{"compound": "CaP₄", "space_group": "P2₁/c, No. 14", "system": "(001) slab, terminated by half a plane of Ca, with P beneath, from the bulk band edges", "method": "HSE06", "ionization potential [eV]": 3.83}
{"compound": "β-Ga₂O₃", "space_group": "C2/m, No. 12", "system": "Cd incorporated on the Ga sublattice, 4i, frac. coords. 0.34 0 0.19, growth conditions minimizing the defect's E_form", "method": "r2SCAN with HSE06 band edges", "formation energy with Fermi level at valence band top (charge -1) [eV]": 3.85}
{"compound": "tetragonal KBH₄", "system": "Ca incorporated on the K sublattice", "method": "HSE06", "remark": "further charges may be stable", "transition level above valence band (+1/0) [eV]": 6.74, "transition level below conduction band (+1/0) [eV]": 0.66}
{"compound": "diamond (C)", "system": "As–C complex (As(C)–Cᵢ)", "method": "HSE06", "binding energy (positive if they attract) (As_C(+1) + C_i(+1) → As_C–C_i(+2)) [eV]": 0.33, "binding energy (positive if they attract) (As_C(+1) + C_i(0) → As_C–C_i(+1)) [eV]": 1.37, "binding energy (positive if they attract) (As_C(+1) + C_i(-1) → As_C–C_i(0)) [eV]": 4.25, "binding energy (positive if they attract) (As_C(0) + C_i(-1) → As_C–C_i(-1)) [eV]": 5.10}